DFT results

Compound & Space group & Case & Method & Computed band gap [eV] & lab value \\
\hline
TlYTe2 & R-3m & on the lattice of TlSbTe2 & PBE0 & 1.24 & - \\
ordered Sc0.5Al0.5N & P3m1 & - & GW (G0W0 from PBEsol) & 4.31 & - \\
tetragonal magnesium difluoride & - & - & HSE06 & 9.40 & band gap = 12.2 eV \\
PtZrGe & F-43m & +2% biaxial strain parallel to (111) & SCAN & 1.21 & - \\